DFT results

When CdK<sub>4</sub>O<sub>12</sub>Pu<sub>3</sub> (space group Im-3m, No. 229) is calculated with r²SCAN shifted to the HSE06 gap, the refractive index n (λ → ∞) is 2.31, the clamped-ion dielectric permittivity ε(∞) is 5.36, the refractive index n (λ = 589 nm) is 2.93, the direct absorption edge (α = 1 μm⁻¹) is 2.22 eV, the calculated E<sub>onset</sub> − E<sub>g</sub> is 0.14 eV and the direct absorption edge (α = 10 μm⁻¹) is 2.24 eV.
When CuNb<sub>2</sub>Ni<sub>3</sub> (space group P6<sub>3</sub>/mmc, No. 194) is calculated with r2SCAN meta-GGA, the net spin moment is 0.44 μ_B/atom.
We ran r²SCAN+rVV10 on Cl<sub>8</sub>Mg<sub>3</sub>Pb (space group R-3m, No. 166) and found that its DOS effective mass m<sub>d</sub>* of the conduction band is 1.5 m₀, its effective density of states in the conduction band at 300 K is 4.8e+19 per cm³, its energy separation to the next conduction band is 0.54 eV, its effective mass of a hole (m*<sub>h</sub>) is 1.7 m₀, its m*<sub>DOS</sub>,h is 7.4 m₀ and its valence band effective density of states N<sub>v</sub> at 300 K is 5.1e+20 per cm³.
We ran r2SCAN meta-GGA on CuO<sub>8</sub>Se<sub>2</sub>Tl (space group R-3, No. 148) and found that its heat of formation is -0.69 eV/atom.
We ran r2SCAN meta-GGA on Al<sub>4</sub>MgNi (space group Pmma, No. 51) and found that its 3d orbital population per Ni atom (occupied states) is 8.9, its occupied Ni 3d band center relative to the Fermi level is -2.96 eV, its 3p orbital population per Al atom (occupied states) is 2.4 and its occupied Al 3p band center relative to the Fermi level is -4.04 eV.
We ran r²SCAN+rVV10 on Cs2NaYCl6 (space group Fm-3m) and found that its 5p orbital population per Cs atom (occupied states) is 6.0, its centroid of the occupied Cs 5p PDOS (E<sub>VBM</sub> = 0) is -5.81 eV, its 4d orbital population per Y atom (occupied states) is 1.7, its 3p orbital population per Cl atom (occupied states) is 5.6 and its centroid of the occupied Cl 3p PDOS (E<sub>VBM</sub> = 0) is -0.99 eV.
When GaLi<sub>3</sub>Zn (space group P2<sub>1</sub>/m, No. 11) is calculated with r2SCAN meta-GGA, the N_3d(E<sub>F</sub>) of Zn in states/(eV·Zn atom) is 0.005, the N_4s(E<sub>F</sub>) of Ga in states/(eV·Ga atom) is 0.037 and the N_4p(E<sub>F</sub>) of Ga in states/(eV·Ga atom) is 0.42.
When CaCe<sub>2</sub>N<sub>5</sub>P (space group I4/mcm, No. 140) is calculated with r2SCAN meta-GGA, the electron effective mass in the ab plane is 11 m₀ and the electron effective mass along c is 8.1 m₀.
When Br<sub>5</sub>CeLi (space group C2/c, No. 15) is calculated with r²SCAN+rVV10, the E<sub>hull</sub> is 71 meV/atom, the atomization energy per atom is 3.59 eV/atom and the crystallographic density D<sub>x</sub> is 3.83 g/cm^3.
We ran r²SCAN+rVV10 on CaGd<sub>2</sub>Te<sub>4</sub> (space group P2/m, No. 10) and found that its magnitude of m<sub>s</sub>(Gd) with SOC is 7.00 μ_B.
When BaO<sub>12</sub>Ru<sub>3</sub> (space group R3c, No. 161) is calculated with HSE06 hybrid DFT, the calculated E<sub>g</sub> (one spin channel) is 4.01 eV.
We ran r2SCAN meta-GGA on Ga<sub>2</sub>LaMg<sub>5</sub> (space group Immm, No. 71) and found that its 4p orbital population per Ga atom (occupied states) is 3.5 and its occupied Ga 4p band center relative to the Fermi level is -2.08 eV.